Simulation summary

1. Mo (Im-3m, No. 229), randomly placed Cu atoms on Mo sites, defect-to-lattice-site ratio 6.0:100: PBEsol typical spacing from one copper atom to the closest other copper atom 3.18 Å, typical separation of Cu from its nearest Mo neighbour 2.68 Å, typical spacing from one molybdenum atom to the closest other molybdenum atom 2.66 Å